Rb2RuCl5Br(100) slab [I4mm, No. 107], 7.0-Å-thick slab; r²SCAN; electron affinity: 5.7 eV
CaSnS2 [P4/nmm], (001) surface, 11.4 Å film; HSE06; electron affinity: 3.0 eV
LiCl(110) slab [F-43m, No. 216], 11.5-Å-thick slab; HSE06; electron affinity: 1.3 eV
Cs2InCrI6(110) slab [Fm-3m, No. 225], 16.6-Å-thick slab; HISS (remark: not the ground state; doubtful: the k-mesh, or the interpolation on it, may be too coarse); electron affinity: 5.1 eV
Rb2PdCl3I [Amm2], (110) surface, 6.2 Å film; r2SCAN+rVV10; electron affinity: 3.9 eV
KNaTl2O2 [Cm], (010) surface, 5.3 Å film; HISS; electron affinity: 2.2 eV
Ge2SnF8 [C2/m, No. 12], two-dimensional crystal, number of layers: 2; HSE06; electron affinity: 3.0 eV
Hg2STe(110) slab [I-42d, No. 122], 8.8-Å-thick slab; mBEEF; electron affinity: 4.6 eV